Computed values

[DFT (r2SCAN)] Ni occupying a Ru site at the coincidence-site-lattice Σ7 (321)[-111] symmetric tilt boundary in CsCl-type RuAl, solute on the Ru site 2.9 Å away from the interface plane, boundary area of 1.00 nm² per solute atom (remark: not checked against measurements): E_seg vs. substitutional solute in bulk RuAl (E_seg < 0: segregation favored) = 0.14 eV
[HISS] N_O-F complex near the a-Al2O3/a-InGaZnO4 interface, 6.5 Å from interface 1 on the amorphous InGaZnO4 side (remark: one site in one model; a metastable level in HSE06; the glass itself may hold the carrier; includes a wider rearrangement of the stack; its depth differs with its charge; the same calculation in HSE06 missed its lab check): (+1/0) charge transition level above the a-InGaZnO4 VBM = 3.38 eV
[RPBE] Mo diffusion along the Σ11 (113)[1-10] symmetric tilt grain boundary in fcc Ir (remark: the same calculation in r2SCAN missed its lab check): activation energy for diffusion along [1-10] (including any defect formation energy) = 2.64 eV, activation energy for diffusion along [33-2] (including any defect formation energy) = 3.87 eV, minimum activation energy over directions, referenced to bulk diffusion = -1.73 eV, Qgb,min − Q_bulk + E_seg = -1.77 eV
[r2SCAN+rVV10] Be-substituted wurtzite ZnO (25% cation-site substitution), (0001)-oriented film at -2% epitaxial strain, biaxial, one Zn36Be12O48 special quasirandom structure, uniform switching through the hexagonal layered (h-BN-type) phase: average displacement of the anions with respect to the cations = 1.300 Å, mean effective charge of an anion over its switching displacement = -1.95 e
[DLPNO-CCSD(T)/CBS//B3LYP-D4 plus ωB97M-V/SMD solvation with no outer waters and a literature proton hydration energy] aqueous equilibrium [Sb(OH)3] + Br⁻ + H⁺ ⇌ [SbBr(OH)2(H2O)] (remark: not checked against measurements, and ωB97M-V/SMD's mean absolute error on binding constants is 9.3 log units): logarithm of the equilibrium constant (log_10 K) at 25 °C = 4.0
[DFT (r2SCAN)] F interstitial in amorphous In-Zn-O (In:Zn = 1:1), avg. over sites (remark: a learned potential made the glass; not checked against measurements; a lower hop is often missed; one hop doesn't show how mobile it is): minimum migration barrier for a single F hop in the -1 charge state = 0.96 eV
[r2SCAN+rVV10] HfO2 (polar orthorhombic Pca2₁) doped with Sc on 12.5% of the cation sublattice and charge-balanced by vacancies on 3.12% of O sites, (001)-oriented film at 0% epitaxial strain, biaxial, one Hf28Sc4O62 special quasirandom structure, uniform switching through the Pbcm phase, oxygen ions passing through the cation planes (remark: not checked against measurements): switching barrier Eb = 158.1 meV per formula unit, energy difference between the reversed and initial states at fixed dopant positions = 7.2 meV per formula unit, Ps = ΔP/2 along the c axis = 70.4 μC/cm2
[DFT (r2SCAN)] 2H-AlN, Al antisite on the N site (Al_N), charge +4, atom: N with 5 Al at 1.93 to 2.07 Å, 2.1 Å from the defect (remark: metastable, as the same atoms form a lower defect): net Bader charge on N in the ground state = -2.47 e, Δq_Bader(N) relative to the pristine bulk = -0.07 e